Simulation summary

When HfO2:(Mg,Ta) in the polar Pca2₁ phase, on 6.25% and 12.5% of cation sites respectively (σ = 0, Hf26Ta4Mg2O64 SQS (one configuration), monodomain, direction 1 = longest axis, direction 3 = +P defined from the fluorite structure) is calculated with r2SCAN meta-GGA (remark: not checked against measurements), the piezoelectric modulus e33 is -1.42 C/m2, the piezoelectric modulus e31 is -2.48 C/m2, the piezoelectric modulus e32 is -1.60 C/m2, the piezoelectric modulus e15 is -0.37 C/m2 and the piezoelectric modulus e24 is 0.58 C/m2. We ran RPBE//r2SCAN+rVV10 on the reaction AlBr* + F* + SiBr4(g) → AlBr2* + SiFBr3(g) at a top Al atom (originally bonded to 2 O and 2 F) on amorphous-phase Al2O3, θ(F) = 7.2 nm⁻² (1.11 nm² surface cell) (remark: not checked against measurements; a state may be metastable; one patch of a glass that a learned potential made; the surface is metastable, as it has a lower form) and found that its reaction energy of ligand uptake is -0.18 eV.